Simulation summary

formula  space group  functional  result
NaTeOF$_5$  P4/n  r2SCAN+rVV10  net spin moment 0.00 μB/atom
TiWCo$_6$  Fm$\bar{3}$m  r²SCAN  density 10.70 g/cc; E$_{compound}$ − E$_{competing}$ phases 93 meV/atom; cohesive energy 5.14 eV/atom; DOS(E$_F$) 0.68 per eV per atom